Simulation summary

Q: What does HSE06 give for Cr_V (9-fold site) in V3Al (P4/mmm) (1 in 24)?
A: The substitution energy is 1.55 eV.

Q: What does MACE-MPA-0 (machine-learned potential) give for Au4SiGeO6 (P1) (remark: doubtful: it relaxed to a cell whose proportions differ from the given one's by over 8%)?
A: The volume is 15.7 Å³/atom.